When CoPtNi (Imm2) is calculated with GGA-PBEsol, the DOS within ~0.2 eV of EF is 1.002 states/eV per atom, the Fermi velocity averaged over the Fermi surface is 3.094 10⁵ m/s, the spin polarization around the Fermi energy is -62.69 % and the max. atomic spin moment ms is 1.865 Bohr magnetons. We ran LDA on RuMnO4 (Cmmm) (remark: doubtful) and found that its DOS within ~0.2 eV of EF is 0.565 states/eV per atom, its spin polarization around the Fermi energy is 10.60 % and its max. atomic spin moment ms is 2.366 Bohr magnetons.